Formula & Space group & Case & Theory & Remark & Result \\
\hline
titanium silicon carbide (Ti₃SiC₂) & P6₃/mmc, No. 194 & Mn interstitial migration & RPBE on r2SCAN geometries & - & magnetic moment of Mn (in the lowest state) 1.08 μB \\
amorphous Ga-Zn oxide (Ga:Zn = 1:2) & - & O atom (neighbours Ga at 1.85 Å (which has 3 O), Ga at 1.90 Å (4 O), Ga at 1.90 Å (4 O); 1.91 Å from the defect) at an O vacancy holding one H (charge +1; as H on metal; the missing O was bonded to 3 Ga; nearest metals Ga at 1.8 Å, Ga at 1.9 Å, Ga at 2.5 Å, Zn at 3.4 Å and Zn at 3.6 Å) & HSE06 on r2SCAN geometries & such values missed their lab check; a learned potential made the glass; includes a lasting rearrangement of the glass & quadrupole coupling C_Q of ¹⁷O 5.76 MHz; field-gradient asymmetry η 0.35 \\
C & Fd-3m & Ge on C's site next to interstitial C, charge +1, spin 1/2, about C1 symmetry, nucleus: C with 3 C at 1.52 Å and 1 Ge at 1.81 Å, 4.12 Å from the atom with the most spin & r2SCAN on HSE06 geometries & - & net spin on the atom (in its Voronoi cell) 0.021 electrons \\
reaction H₂O + GeF₃(NH₂) → NH₃ + GeF₃(OH) in aqueous solution & - & undissociated molecules at 1 mol/L in pure water, no explicit solvent & ωB97M-V/C-PCM//B3LYP-D4 & checked against only a few measurements & Gibbs energy of reaction at 25 °C -6.5 kJ/mol \\
MoO₂Br₂(a) → MoO₂Br(a) + Br(a) on Si-terminated Mo₃Si(110) predosed to a coverage of 11.8 O atoms/nm² & - & 1.35 nm² cell & rev-vdW-DF2 & this method missed its lab check on clean surfaces' barriers; the surface itself rearranges; the layer rearranges into a higher form than its reference, and a lower one may exist; the layer has a lower arrangement that the search missed; the saddle has no imaginary mode on a rigid slab & activation barrier from the adsorbed reactant 0.35 eV \\
monoclinic zirconia & P2₁/c, No. 14 & substitutional La impurity at the Zr site next to a substitutional N impurity at the O site (La_Zr–N_O), charge +1, spin 1/2, on the O site with 3 Zr at a mean 2.09 Å, about C1 symmetry, nucleus: Zr with 6 O at 2.06 to 2.29 Å and 1 N at 2.31 Å, 2.31 Å from the atom with the most spin & HSE06 & - & quadrupole coupling eQVzz/h of ⁹¹Zr 35.7 MHz; field-gradient asymmetry η 0.15; net spin on the atom (in its Voronoi cell) -0.007 electrons; net s spin on the atom (in its PAW sphere) -0.002 electrons; net p spin on the atom (in its PAW sphere) -0.001 electrons; net d spin on the atom (in its PAW sphere) -0.006 electrons \\
an extra Mo atom in densified amorphous SiO2 & - & charge +1, Fermi level at mid-gap, mean over cells' lowest sites & r2SCAN+rVV10 on r2SCAN geometries & not checked against measurements; the glass is a bond-switching model & solution energy (against bulk Mo) 4.05 eV; solution energy (against a free Mo atom) -1.94 eV \\
amorphous Ga-Zn oxide (Ga:Zn = 2:1) & - & Zn atom (bonded to 5 O; to 6 O without the defect; 3.83 Å from the defect) at an O vacancy holding one H (charge +1; as H on metal; the missing O was bonded to 2 Ga and 2 Zn; nearest metals Ga at 2.2 Å, Zn at 2.4 Å, Ga at 2.4 Å, Zn at 2.6 Å and Ga at 3.5 Å) & LAK on r2SCAN geometries & such values missed their lab check; a learned potential made the glass & quadrupole coupling C_Q of ⁶⁷Zn 20.6 MHz \\
hydroxylated monoclinic HfO2(-111), with 2.3 terminal OH and 2.3 bridging OH per nm² & - & C atom (in C11H19O2; bonded to H and 2 C) of reacted 2,2,6,6-tetramethyl-3,5-heptanedione (enol) (split into C11H19O2 (on Hf) and H (on O)), coverage 0.57 per nm² & r2SCAN on r2SCAN+rVV10 geometries & other products may be lower & Bader charge of C (ground state) 0.01 e; Bader charge of C (with the core hole, counting its charge) -1.27 e; adsorbate's gain of Bader electrons with the core hole (which overstates the charge transfer) 0.14 \\
Ga-Zn-O in the amorphous phase (Ga:Zn at. ratio 1:5) & - & Zn atom (bonded to 4 O; 3.48 Å from the defect) at interstitial H (charge +1; as a hydroxyl; nearest metals Ga at 2.4 Å, Zn at 2.4 Å, Zn at 2.5 Å, Ga at 2.6 Å and Zn at 2.7 Å) & r²SCAN & not checked against measurements; a learned potential made the glass; without the cell's charged background, about 0.2 eV higher per unit of positive charge; with the core hole its sign may differ & initial-state Zn 1s binding-energy shift (relative to its element's mean in the defect-free film) 0.07 eV; initial-state Zn 1s binding-energy shift (relative to the same atom without the defect) 0.05 eV \\
As• site back-bonded to two Ga and one As, near the interface of Al₂O₃ grown on As-terminated GaAs(001) & - & 1.2 Å into the GaAs from interface 1, the upper As-terminated (001) face of GaAs against Al2O3, total charge 0, reaction: among the atoms of As• + HCl, a step that breaks Cl-H and forms As-H & HISS & one path at one site in one model; a more direct path may be much lower; not checked against measurements & energy of the transition state relative to the neutral passivated site alone and a free H atom -1.04 eV \\
rutile SnO2 & P42/mnm & Os on Sn's site, charge +1, spin 3/2, about D2h symmetry, nucleus: Os with 6 O at 1.96 to 1.98 Å, part of the defect and with the most spin & DD-PBE0 on HSE06 geometries & transition-metal guests' couplings missed their lab check; much of the isotropic part may be the PAW potential's error; the PAW potential made test molecules' isotropic parts too large; the orbital term is left out, and may be large; the isotropic part lacks core polarization & isotropic ¹⁸⁹Os hyperfine coupling a -329 MHz \\
calcium fluoride (CaF₂) & Fm3̄m, No. 225 & substitutional O impurity at the F site next to a substitutional O impurity at the F site (O_F–O_F), charge +1, D2h symmetry, atom: the other of the defect's two O, with 1 O, 4 Ca and 4 F as neighbours & r²SCAN & - & single-atom (Einstein) wavenumber (stiffest axis, with all other atoms held) 841 cm-1; single-atom (Einstein) wavenumber (middle axis, with all other atoms held) 381 cm-1; single-atom (Einstein) wavenumber (softest axis, with all other atoms held) 200 cm-1 \\
Cu(acac)2 adsorbed on Al-terminated θ-CuAl2(001) precovered with 21.9 Cu per nm² & - & 1.83 nm² cell, acac: acetylacetonate & RPBE//rev-vdW-DF2 & the same calculation in rev-vdW-DF2 missed its lab check on clean surfaces; the surface itself rearranges; the layer rearranges into a lower form than its reference; an adsorbed state may be short-lived; it may split as it lands; the layer is metastable; the clean surface was searched harder than the layer & change in adsorption energy from the clean surface (positive if weaker) 1.37 eV \\
zincblende gallium phosphide & - & P-site vacancy (V_P), net spin 1 μB at charge +2 and 0 μB at charge +1 & HSE06 & one charge is never the lowest (negative U) & mass-weighted displacement ΔQ between the charge states (+2/+1) 7.43 amu^½ Å; largest displacement of an atom between the charge states (+2/+1) 0.59 Å \\
wurtzite zinc oxide & P6₃mc, No. 186 & substitutional Cu impurity at the Zn site next to a substitutional Si impurity at the Zn site (Cu_Zn–Si_Zn), charge +1, C1 symmetry, local vibrational mode: the highest of 6, mainly a stretch of O-Si & RPBE at r2SCAN's lattice & its lab check passed, but had no case like this & harmonic wavenumber 890 cm-1 \\
Al(C₂H₅)₃* + NiCl₂* → Al(C₂H₅)₃Cl* + NiCl* step on the (100) surface of NiAl with Al termination & - & - & rev-vdW-DF2 & this method missed its lab check; close to its periodic image, so may depend on the cell's size; the barrier may be far too high, as the path may not begin at the reactant's lowest pose; only an estimate, as no saddle converged & activation barrier from the separately adsorbed reactants 0.43 eV \\
diamond cubic silicon & - & substitutional Zn atom next to interstitial Na (Zn_Si–Naᵢ), charge 0, spin 1/2, about Cs symmetry, nucleus: Si with 3 Si at 2.33 to 2.41 Å, 1 Zn at 2.71 Å and 1 Na at 2.77 Å, with the most spin & DD-PBE0 on HSE06 geometries & probably depends on the cell's size; the isotropic part lacks core polarization & isotropic ²⁹Si hyperfine coupling a -82.3 MHz; axial ²⁹Si hyperfine coupling b (A∥ = a + 2b) -32.3 MHz \\
interstitial Zn near the a-SiO₂/a-InGaZnO₄ interface (model 2) & - & 0.7 Å into the amorphous SiO2 from interface 1, bonded to 4 O at charge +2, bonded to 4 O at charge 0 & HSE06 & one site in one model & net spin moment (charge state +1) 1 μB; length of the Zn atom's shortest bond, to O (charge state +1) 2.093 Å; intrinsic atomic orbital (IAO) charge of the Zn atom (charge state +1) 1.54 e; largest Hirshfeld spin of one atom, on In (charge state +1) 0.47 μB \\
fluorinated bixbyite Y2O3(111), with 3.1 bridging F per nm² & - & Cl atom (bonded to 3 Y of the surface) of reacted MoO2Cl2 (split into ClMoO2 (on O and Y) and Cl (on Y)), coverage 0.52 per nm² & r2SCAN ΔSCF on r2SCAN+rVV10 geometries & not checked against measurements; other products may be lower & core-level Cl 2p3/2 binding-energy shift (relative to Cl bonded to Mo in gaseous MoO2Cl2) -3.48 eV; initial-state part of the Cl 2p3/2 shift (relative to Cl bonded to Mo in gaseous MoO2Cl2) -2.44 eV; final-state (screening) part of the Cl 2p3/2 shift (relative to Cl bonded to Mo in gaseous MoO2Cl2) -1.04 eV \\
Ga3≡N• dangling bond near the Si₃N₄/polar Al₀.₂₅Ga₀.₇₅N interfaces & - & 0.9 Å into the Al0.25Ga0.75N from interface 2, the N face, (000-1), of Al0.25Ga0.75N against Si3N4, total charge 0, reaction: N-H → bare N + H on a nearby anion & r²SCAN & one path at one site in one model; only H's modes are counted; not checked against measurements & zero-point correction to the forward barrier (with hydrogen) -0.147 eV; zero-point correction to the forward barrier (with deuterium) -0.104 eV; zero-point correction to the reverse barrier (with hydrogen) -0.136 eV; zero-point correction to the reverse barrier (with deuterium) -0.096 eV; zero-point correction to the reaction energy (with hydrogen) -0.011 eV; zero-point correction to the reaction energy (with deuterium) -0.008 eV \\
molybdenum (Mo) & Im3̄m, No. 229 & Mn–Mn solute pair (both atoms on Mo lattice sites), 108-site supercell, 3.11 Å apart, on lattice sites 3.15 Å apart, sharing 4 host neighbours, parallel moments & RPBE on rescaled r2SCAN geometries & the same calculation in r2SCAN missed its lab check on indium's pairs in Cu and Ag; the functionals find different magnetic states & binding energy (positive if they attract) -0.023 eV \\
bare Al(111) & - & surface Al atom (bonded to 9 Al, and to Co of the adsorbate; 0.1 Å above the adsorbate-free surface's top heavy atom) beside the adsorbed product of the step Co(C5H5)(CO)* → Co(C5H5)* + CO* (earlier: CoCp(CO)2 dissociates at its bond to CO), coverage 0.91 per nm² & PBEsol ΔSCF on r2SCAN+rVV10 geometries & its lab check passed, but had no case like this; the product may have lower forms & core-level Al 2p3/2 binding energy (from the Fermi level, calibrated to one measured line) 72.81 eV; core-level Al 2p3/2 binding-energy shift (relative to the substrate's own line) 0.17 eV \\
H-passivated Ge(100)-(2×1), each dimer atom bonded to one H & - & reaction Ge-H* + Si2Cl6 → Ge-Si(SiCl3)Cl2* + HCl (ligand exchange on a hydrogen-ended surface; SiCl3 = trichlorosilyl), 1.28 nm² cell & r2SCAN+rVV10 & - & zero-point correction to the activation barrier (from the adsorbed state) -0.08 eV; zero-point correction to the transition-state energy (relative to the separated reactants) -0.06 eV; zero-point correction to the adsorption energy before reaction 0.02 eV; zero-point correction to the reaction energy (from the separated reactants to the separated products) -0.03 eV \\